{"formula": "model SiOCH: methylated a-SiO2, 2.8 Si-CH3 nm⁻², 1.4 OH nm⁻²", "case": "reaction O-H* + GeH4 → O-GeH3* + H2, 1.45 nm² cell, gas at 10 Pa", "xc": "transition-state theory on ωB97M-V//r2SCAN+rVV10", "remark": "not checked against measurements; one patch of a glass that a learned potential made; the slab may have a lower form", "log10 of the rate constant of desorption of the gaseous product in s⁻¹ (250 °C)": 12.4}